{"compound": "parallel-stacked bilayer GaS halfway between the AbbA BccB and AbbA CaaC stackings", "system": "compressed along the stacking direction at 2 GPa, stacking written bottom first, anions in caps", "method": "optB86b-vdW", "remark": "not checked against measurements", "energy (enthalpy) relative to AbbA BccB stacking [meV per unit cell]": 28.59, "interlayer spacing between the facing atomic planes [Å]": 2.962}